Rh2AsBi (P21/c), (010) surface, 9.8 Å thin film / r2SCAN / density of states within about 0.2 eV of the Fermi level 0.365 states/eV per atom
Co2Ni3 (I4/mmm), (101) surface, 9.7 Å film / r2SCAN+rVV10 / density of states within about 0.2 eV of the Fermi level 0.839 states/eV per atom / spin polarisation near the Fermi level -63.47 % / largest spin moment on one atom 2.099 μB
La2AgCu, slab cut parallel to the (110) plane, approximately 8 Å thick, with Mg on the outermost Ag sites / r2SCAN / density of states within about 0.2 eV of the Fermi level 1.054 states/eV per atom
Hf2Ta2CN3 (P-3m1), (11-20) surface, 4.6 Å thin film / PBEsol / density of states within about 0.2 eV of the Fermi level 0.685 states/eV per atom
InSbTe4 (C2/m), (010) surface, 8.6 Å thin film / mBEEF / density of states within about 0.2 eV of the Fermi level 0.387 states/eV per atom
Y5Au4Al (P4/mmm), (110) surface, 10.1 Å thin film / PBEsol (remark: doubtful) / density of states within about 0.2 eV of the Fermi level 0.807 states/eV per atom
HfPtAl (P-62m) / vdW-DF2 / density of states within about 0.2 eV of the Fermi level 0.407 states/eV per atom
Ni5Ge (Cmmm) / HSE06 / density of states within about 0.2 eV of the Fermi level 0.257 states/eV per atom / spin polarisation near the Fermi level 0.33 % / largest spin moment on one atom 0.841 μB
IrSnTe4 (C2/m) / LDA / density of states within about 0.2 eV of the Fermi level 0.411 states/eV per atom
HfN, slab cut parallel to the (11-20) plane, with a thickness of about 8 Å / HSE12 / density of states within about 0.2 eV of the Fermi level 0.201 states/eV per atom
Ti4TaFe5 (P4/mmm), (110) surface, 8.3 Å thin film / PBEsol / density of states within about 0.2 eV of the Fermi level 0.830 states/eV per atom
Sc3Pd2Cu (P4/mmm) / PBEsol / density of states within about 0.2 eV of the Fermi level 0.677 states/eV per atom
ScTi2Sb (Cmcm) / PBEsol / density of states within about 0.2 eV of the Fermi level 0.905 states/eV per atom
YScPd2Ga2 (P-3m1), (11-20) surface, 4.4 Å thin film / PBEsol / density of states within about 0.2 eV of the Fermi level 0.753 states/eV per atom
Hf2RuZn (P4/mmm), (110) surface, 9.1 Å film / r2SCAN (remark: doubtful) / density of states within about 0.2 eV of the Fermi level 0.557 states/eV per atom
VNi3 (Pmmn) / PBEsol / density of states within about 0.2 eV of the Fermi level 0.833 states/eV per atom / shear modulus (Hill average) 96.12 GPa / Young's modulus (Hill average) 254.7 GPa / Poisson's ratio (Hill average) 0.325 / longitudinal speed of sound in a polycrystal 6.507 km/s / transverse speed of sound in a polycrystal 3.314 km/s
ordered LaSe0.5S0.5Te2 (Amm2) / r2SCAN+D3(BJ) / density of states within about 0.2 eV of the Fermi level 0.155 states/eV per atom
BaMgAuAg (R3m) / optB86b-vdW / density of states within about 0.2 eV of the Fermi level 0.514 states/eV per atom / mean Fermi velocity 5.970 10⁵ m/s
PdAuNiSn2 (P3m1) / HSE06 / density of states within about 0.2 eV of the Fermi level 0.276 states/eV per atom
Sc5Ag4Al (P4/mmm), (110) surface, 4.8 Å thin film / PBEsol / density of states within about 0.2 eV of the Fermi level 1.362 states/eV per atom
HfMn2 (P63/mmc), (10-10) surface, 12.6 Å thin film / PBEsol / density of states within about 0.2 eV of the Fermi level 1.281 states/eV per atom / spin polarisation near the Fermi level 17.67 % / largest spin moment on one atom 3.024 μB
Ta4CoSi (P4/mcc), (101) surface, 5.8 Å film / HISS / density of states within about 0.2 eV of the Fermi level 0.436 states/eV per atom
Pd2SnP (Pnma), (001) surface, 13.6 Å thin film / r2SCAN (remark: doubtful) / density of states within about 0.2 eV of the Fermi level 0.360 states/eV per atom
Rh7Co2 (P-31m), (0001) surface, 12.8 Å thin film / PBEsol (remark: not the ground state) / density of states within about 0.2 eV of the Fermi level 1.478 states/eV per atom / spin polarisation near the Fermi level -5.06 % / largest spin moment on one atom 1.866 μB